{"formula": "first transition state in the aqueous cleavage of the Si-O bond of Si(CH3)2(OH)-OSi(OH)3 (a cluster model of a low-k organosilicate) by water (helped by H3PO4)", "case": "3 further explicit waters, etchant at 1 mol/L, associative path; at this point: Si-O forms and H transfer", "xc": "ωB97M-V/SMD//B3LYP-D4", "Si-O Wiberg bond order (bond to the leaving group)": 0.41, "intrinsic atomic orbital charge on the central Si [e]": 1.65, "intrinsic atomic orbital charge on the leaving O [e]": -0.87, "Si-O Wiberg bond order (forming bond)": 0.26}
{"formula": "first transition state in the aqueous cleavage of the Si-O bond of Si(OH)3-OAl(OH)2(H2O) (a cluster model of a silicate of Al) by HF", "case": "3 further explicit waters, etchant at 1 mol/L, associative path; at this point: Si-F forms and 2 H transfers", "xc": "ωB97M-V/SMD//B3LYP-D4", "Si-O Wiberg bond order (bond to the leaving group)": 0.75, "intrinsic atomic orbital charge on the central Si [e]": 1.89, "intrinsic atomic orbital charge on the leaving O [e]": -1.07, "Si-F Wiberg bond order (forming bond)": 0.36}
{"formula": "intermediate in the aqueous cleavage of the Si-O bond of Si(OSiH3)(CH3)2-OSiH3 (a cluster model of a low-k organosilicate) by OH⁻", "case": "3 further explicit waters, etchant at 1 mol/L, associative path; at this point: adduct", "xc": "ωB97M-V/SMD//B3LYP-D4", "Si-O Wiberg bond order (bond to the leaving group)": 0.48, "intrinsic atomic orbital charge on the central Si [e]": 1.63, "intrinsic atomic orbital charge on the leaving O [e]": -1.02}
{"formula": "TS2 for Si–O cleavage in SiF₃-OSi(OH)F₂ (SiO₂ cluster model) by HF + H₃O⁺ in water", "case": "3 further explicit waters, etchant at 1 mol/L, its parts already together, associative path; at this point: Si-O forms", "xc": "ωB97M-V/SMD//B3LYP-D4", "Si-O Wiberg bond order (bond to the leaving group)": 0.61, "intrinsic atomic orbital charge on the central Si [e]": 2.05, "intrinsic atomic orbital charge on the leaving O [e]": -1.02, "Si-O Wiberg bond order (forming bond)": 0.07}
{"formula": "intermediate in the aqueous cleavage of the Si-O bond of SiF3-OSO2OH (a cluster model of SiO2 in sulfuric acid) by HF", "case": "3 further explicit waters, etchant at 1 mol/L, associative path; at this point: adduct", "xc": "ωB97M-V/SMD//B3LYP-D4", "Si-O Wiberg bond order (bond to the leaving group)": 0.61, "intrinsic atomic orbital charge on the central Si [e]": 2.06, "intrinsic atomic orbital charge on the leaving O [e]": -0.95}
{"formula": "TS2 for H₂SO₄-assisted Si–O hydrolysis of Si(OH)₂F-OSi(OH)₃ (SiO₂ cluster model) in water", "case": "3 further explicit waters, etchant at 1 mol/L, its parts already together, associative path; at this point: H transfer", "xc": "ωB97M-V/SMD//B3LYP-D4", "Si-O Wiberg bond order (bond to the leaving group)": 0.56, "intrinsic atomic orbital charge on the central Si [e]": 1.94, "intrinsic atomic orbital charge on the leaving O [e]": -1.05}
{"formula": "third transition state in the aqueous cleavage of the Si-O bond of Si(OH)2-O in the ring Si(OH)2O(SiH2O)3 (a cluster model of SiO2) by H3PO4", "case": "3 further explicit waters, etchant at 1 mol/L, associative path; at this point: Si-O breaks", "xc": "ωB97M-V/SMD//B3LYP-D4", "Si-O Wiberg bond order (bond to the leaving group)": 0.22, "intrinsic atomic orbital charge on the central Si [e]": 1.90, "intrinsic atomic orbital charge on the leaving O [e]": -0.86}
{"formula": "first intermediate in the aqueous cleavage of the Si-O bond of Si(OH)3-OSi(OH)3 (a cluster model of SiO2) by HF with acetic acid", "case": "3 further explicit waters, etchant at 1 mol/L, its parts already together, associative path; at this point: adduct", "xc": "ωB97M-V/SMD//B3LYP-D4", "Si-O Wiberg bond order (bond to the leaving group)": 0.56, "intrinsic atomic orbital charge on the central Si [e]": 1.92, "intrinsic atomic orbital charge on the leaving O [e]": -1.05, "Si-F Wiberg bond order (new bond)": 0.48}
{"formula": "first intermediate in the aqueous cleavage of the Si-O bond of Si(OSi(OH)3)F2-OSi(OH)3 (a cluster model of SiO2) by HF with H3O⁺", "case": "3 further explicit waters, etchant at 1 mol/L, its parts already together, associative path; at this point: adduct", "xc": "ωB97M-V/SMD//B3LYP-D4", "Si-O Wiberg bond order (bond to the leaving group)": 0.68, "intrinsic atomic orbital charge on the central Si [e]": 2.02, "intrinsic atomic orbital charge on the leaving O [e]": -1.02}
{"formula": "the second transition state in the aqueous cleavage of the Si-O bond of Si(OH)3-OTi(OH)3 (a cluster model of a silicate of Ti) by acid hydrolysis with H3O⁺", "case": "3 further explicit waters, etchant at 1 mol/L, associative path; at this point: H transfer", "xc": "ωB97M-V/SMD//B3LYP-D4", "Si-O Wiberg bond order (bond to the leaving group)": 0.53, "intrinsic atomic orbital charge on the central Si [e]": 1.89, "intrinsic atomic orbital charge on the leaving O [e]": -0.75}
{"formula": "third TS in the Si-O bond-breaking reaction between OH⁻(aq) and the SiO₂ model cluster SiF₃-OSiH₃", "case": "3 further explicit waters, etchant at 1 mol/L, associative path; at this point: 2 H transfers", "xc": "ωB97M-V/SMD//B3LYP-D4", "Si-O Wiberg bond order (bond to the leaving group)": 0.43, "intrinsic atomic orbital charge on the central Si [e]": 1.92, "intrinsic atomic orbital charge on the leaving O [e]": -0.93}
{"formula": "first transition state of Si-O bond breaking in the wet etching of SiO₂ by aqueous H₂F₃⁻ (cluster model SiF₃-OSiH₃)", "case": "3 further explicit waters, etchant at 1 mol/L, associative path; at this point: Si-F forms", "xc": "ωB97M-V/SMD//B3LYP-D4", "Si-O Wiberg bond order (bond to the leaving group)": 0.78, "intrinsic atomic orbital charge on the central Si [e]": 2.09, "intrinsic atomic orbital charge on the leaving O [e]": -1.02, "Si-F Wiberg bond order (forming bond)": 0.16}
{"formula": "second intermediate in the aqueous cleavage of the Si-O bond of SiF3-OSi(OSiH3)3 (a cluster model of SiO2) by F⁻", "case": "3 further explicit waters, etchant at 1 mol/L, associative path; at this point: adduct", "xc": "ωB97M-V/SMD//B3LYP-D4", "Si-O Wiberg bond order (bond to the leaving group)": 0.54, "intrinsic atomic orbital charge on the central Si [e]": 1.98, "intrinsic atomic orbital charge on the leaving O [e]": -1.01}
{"formula": "Si(OSiH₃)₂(OH)-OH in an aqueous medium", "case": "initial state, bond at the dash not yet attacked", "xc": "ωB97M-V/SMD//B3LYP-D4", "Si-O Wiberg bond order (bond to the leaving group)": 0.75, "intrinsic atomic orbital charge on the central Si [e]": 1.96, "intrinsic atomic orbital charge on the leaving O [e]": -0.91, "HOMO energy [eV]": -11.099, "LUMO energy (may be a diffuse state) [eV]": 0.637}
{"formula": "the intermediate in the aqueous cleavage of the Si-O bond of Si(OH)3-OSi(OH)3 (a cluster model of SiO2) by acid hydrolysis with H3O⁺", "case": "no further explicit waters, etchant at 1 mol/L, associative path; at this point: adduct", "xc": "ωB97M-V/SMD//B3LYP-D4", "Si-O Wiberg bond order (bond to the leaving group)": 0.37, "intrinsic atomic orbital charge on the central Si [e]": 1.92, "intrinsic atomic orbital charge on the leaving O [e]": -0.82}
{"formula": "second transition state in the aqueous cleavage of the Si-O bond of Si(OH)2F-OSiH3 (a cluster model of SiO2) by HF with acetic acid", "case": "3 further explicit waters, etchant at 1 mol/L, its parts already together, associative path; at this point: H transfer", "xc": "ωB97M-V/SMD//B3LYP-D4", "Si-O Wiberg bond order (bond to the leaving group)": 0.44, "intrinsic atomic orbital charge on the central Si [e]": 1.97, "intrinsic atomic orbital charge on the leaving O [e]": -0.92}
{"formula": "second intermediate in the aqueous cleavage of the Si-O bond of SiF3-OPO(OH)2 (a cluster model of phosphosilicate glass) by acid hydrolysis with H3O⁺", "case": "3 further explicit waters, etchant at 1 mol/L, associative path; at this point: adduct", "xc": "ωB97M-V/SMD//B3LYP-D4", "Si-O Wiberg bond order (bond to the leaving group)": 0.47, "intrinsic atomic orbital charge on the central Si [e]": 2.04, "intrinsic atomic orbital charge on the leaving O [e]": -0.96}
{"formula": "first intermediate in the aqueous cleavage of the Si-O bond of Si(OSiH3)2(OH)-OSiH3 (a cluster model of SiO2) by acetic acid", "case": "3 further explicit waters, etchant at 1 mol/L, associative path; at this point: adduct", "xc": "ωB97M-V/SMD//B3LYP-D4", "Si-O Wiberg bond order (bond to the leaving group)": 0.55, "intrinsic atomic orbital charge on the central Si [e]": 1.86, "intrinsic atomic orbital charge on the leaving O [e]": -0.98}
{"formula": "first transition state in the aqueous cleavage of the Si-O bond of Si(OH)-O at a corner of the prism Si6O9, on the edge between its two triangles, whose other corners bear H (a cluster model of SiO2) by acid hydrolysis with H3O⁺", "case": "3 further explicit waters, etchant at 1 mol/L, associative path; at this point: Si-O forms", "xc": "ωB97M-V/SMD//B3LYP-D4", "Si-O Wiberg bond order (bond to the leaving group)": 0.69, "intrinsic atomic orbital charge on the central Si [e]": 1.91, "intrinsic atomic orbital charge on the leaving O [e]": -1.00, "Si-O Wiberg bond order (forming bond)": 0.17}
{"formula": "aqueous Si(CH3)(OH)2-OH", "case": "before any attack on the bond shown by the dash", "xc": "ωB97M-V/SMD//B3LYP-D4", "Si-O Wiberg bond order (bond to the leaving group)": 0.75, "intrinsic atomic orbital charge on the central Si [e]": 1.86, "intrinsic atomic orbital charge on the leaving O [e]": -0.92, "HOMO energy [eV]": -11.130, "LUMO energy (may be a diffuse state) [eV]": 0.699}
{"formula": "second intermediate in the aqueous cleavage of the Si-O bond of Si(OSiH3)2F-OSiH3 (a cluster model of SiO2) by HF with H3O⁺", "case": "3 further explicit waters, etchant at 1 mol/L, its parts already together, associative path; at this point: adduct", "xc": "ωB97M-V/SMD//B3LYP-D4", "Si-O Wiberg bond order (bond to the leaving group)": 0.37, "intrinsic atomic orbital charge on the central Si [e]": 1.97, "intrinsic atomic orbital charge on the leaving O [e]": -0.83}
{"formula": "second transition state in the aqueous cleavage of the Si-O bond of Si(OH)3-OH by H2F3⁻", "case": "3 further explicit waters, etchant at 1 mol/L, associative path; at this point: Si-O breaks", "xc": "ωB97M-V/SMD//B3LYP-D4", "Si-O Wiberg bond order (bond to the leaving group)": 0.23, "intrinsic atomic orbital charge on the central Si [e]": 1.95, "intrinsic atomic orbital charge on the leaving O [e]": -0.76}
{"formula": "fourth transition state in the aqueous cleavage of the Si-O bond of SiF3-OSiH3 (a cluster model of SiO2) by F⁻", "case": "3 further explicit waters, etchant at 1 mol/L, associative path; at this point: Si-O breaks", "xc": "ωB97M-V/SMD//B3LYP-D4", "Si-O Wiberg bond order (bond to the leaving group)": 0.07, "intrinsic atomic orbital charge on the central Si [e]": 2.03, "intrinsic atomic orbital charge on the leaving O [e]": -0.91}
{"formula": "the second intermediate in the aqueous cleavage of the Si-O bond of Si(OH)F2-OSiH3 (a cluster model of SiO2) by NH3", "case": "3 further explicit waters, etchant at 1 mol/L, associative path; at this point: adduct", "xc": "ωB97M-V/SMD//B3LYP-D4", "Si-O Wiberg bond order (bond to the leaving group)": 0.58, "intrinsic atomic orbital charge on the central Si [e]": 1.90, "intrinsic atomic orbital charge on the leaving O [e]": -1.04, "Si-N Wiberg bond order (new bond)": 0.44}
{"formula": "first intermediate in the aqueous cleavage of the Si-O bond of Si(OH)2F-OSi(OH)3 (a cluster model of SiO2) by acid hydrolysis with H3O⁺", "case": "3 further explicit waters, etchant at 1 mol/L, associative path; at this point: adduct", "xc": "ωB97M-V/SMD//B3LYP-D4", "Si-O Wiberg bond order (bond to the leaving group)": 0.68, "intrinsic atomic orbital charge on the central Si [e]": 1.95, "intrinsic atomic orbital charge on the leaving O [e]": -1.02}
{"formula": "third transition state in the aqueous cleavage of the Si-O bond of SiF3-OSiH3 (a cluster model of SiO2) by water (helped by HF)", "case": "3 further explicit waters, etchant at 1 mol/L, associative path; at this point: 2 H transfers", "xc": "ωB97M-V/SMD//B3LYP-D4", "Si-O Wiberg bond order (bond to the leaving group)": 0.46, "intrinsic atomic orbital charge on the central Si [e]": 2.03, "intrinsic atomic orbital charge on the leaving O [e]": -0.90}
{"formula": "the first transition state in the aqueous cleavage of the Si-O bond of Si(OH)3-OGa(OH)2(H2O) (a cluster model of a silicate of Ga) by HF2⁻", "case": "3 further explicit waters, etchant at 1 mol/L, associative path; at this point: Si-F forms", "xc": "ωB97M-V/SMD//B3LYP-D4", "Si-O Wiberg bond order (bond to the leaving group)": 0.77, "intrinsic atomic orbital charge on the central Si [e]": 1.89, "intrinsic atomic orbital charge on the leaving O [e]": -1.02, "Si-F Wiberg bond order (forming bond)": 0.24}
{"formula": "second transition state in the aqueous cleavage of the Si-O bond of Si(CH2SiH3)(OH)2-OSiH3 (a cluster model of a low-k film or a silane's monolayer) by HF", "case": "3 further explicit waters, etchant at 1 mol/L, associative path; at this point: H transfer", "xc": "ωB97M-V/SMD//B3LYP-D4", "Si-O Wiberg bond order (bond to the leaving group)": 0.41, "intrinsic atomic orbital charge on the central Si [e]": 1.82, "intrinsic atomic orbital charge on the leaving O [e]": -0.92}
{"formula": "third transition state in the aqueous cleavage of the Si-O bond of Si(OH)F2-OSiH3 (a cluster model of SiO2) by H2O2 (keeping its O-O bond)", "case": "3 further explicit waters, etchant at 1 mol/L, associative path; at this point: Si-O breaks", "xc": "ωB97M-V/SMD//B3LYP-D4", "Si-O Wiberg bond order (bond to the leaving group)": 0.22, "intrinsic atomic orbital charge on the central Si [e]": 2.00, "intrinsic atomic orbital charge on the leaving O [e]": -0.86}
{"formula": "first transition state in the aqueous cleavage of the Si-O bond of SiF3-OSiH3 (a cluster model of SiO2) by HF with HCl", "case": "3 further explicit waters, etchant at 1 mol/L, its parts already together, associative path; at this point: Si-F forms and H transfer", "xc": "ωB97M-V/SMD//B3LYP-D4", "Si-O Wiberg bond order (bond to the leaving group)": 0.78, "intrinsic atomic orbital charge on the central Si [e]": 2.09, "intrinsic atomic orbital charge on the leaving O [e]": -1.02, "Si-F Wiberg bond order (forming bond)": 0.18}
{"formula": "the fourth transition state in the aqueous cleavage of the Si-O bond of SiF3-OSi(OH)3 (a cluster model of SiO2) by water (helped by H3PO4)", "case": "3 further explicit waters, etchant at 1 mol/L, associative path; at this point: Si-O breaks", "xc": "ωB97M-V/SMD//B3LYP-D4", "Si-O Wiberg bond order (bond to the leaving group)": 0.06, "intrinsic atomic orbital charge on the central Si [e]": 2.03, "intrinsic atomic orbital charge on the leaving O [e]": -0.91}
{"formula": "first intermediate (INT1) of the Si(OSiH₃)F₂-OSiH₃ + H₂PO₄⁻ reaction in water (Si–O bond cleavage, cluster model of SiO₂)", "case": "3 further explicit waters, etchant at 1 mol/L, associative path; at this point: adduct", "xc": "ωB97M-V/SMD//B3LYP-D4", "Si-O Wiberg bond order (bond to the leaving group)": 0.70, "intrinsic atomic orbital charge on the central Si [e]": 1.94, "intrinsic atomic orbital charge on the leaving O [e]": -1.02}